r²SCAN with the gap of HSE06, with independent particles predicts that Ti2AgLaO6 [#155] has an extinction coefficient k of the film at 532 nm of 0.00 and a thin-film refractive index (n) at λ = 532 nm of 2.53.

r²SCAN with the gap of HSE06, with independent particles gives Nb4TiHfO8N4 [#12] an extinction coefficient k of the film at 532 nm of 0.00 and a thin-film refractive index (n) at λ = 532 nm of 2.60.

r²SCAN with the gap of HSE06, with independent particles predicts that AgBa2Li3Te4 [#26] has an extinction coefficient k of the film at 532 nm of 0.00 and a thin-film refractive index (n) at λ = 532 nm of 2.77.

r²SCAN with the gap of HSE06, with independent particles gives TiLaSrN3 [#15] an extinction coefficient k of the film at 532 nm of 0.00 and a thin-film refractive index (n) at λ = 532 nm of 2.73.